GGA-PBEsol predicts that RaCr$_{2}$Bi$_{2}$ intermetallic in I4/mmm (at 1.5 GPa) has a magnetic moment of 0.0 μB/atom.

WC gives Ag$_{2}$Cr$_{3}$TaS$_{8}$ (silver chromium tantalum sulfide) in R$\bar{3}$m (spins parallel) a magnetic moment of 0.6 μB/atom.